rhombohedral Cs2SrS2O8 (R-3m); SevenNet-l3i5 (machine-learned potential); volume 17.6 Å³/atom
orthorhombic Mg2CdY3Cu3 (Amm2), -1.5% biaxial strain in the (001) plane; r²SCAN; calculated band gap 0.00 eV
orthorhombic CdTiO3 (Pna21), -0.75% biaxial strain in the (010) plane; GGA-PBEsol; longest distance from Ti to its first shell of neighbours 2.026 Å; strain normal to the (010) plane 0.629 %
tetragonal Pd7Cu (I4/mmm); GGA-PBEsol; calculated band gap 0.00 eV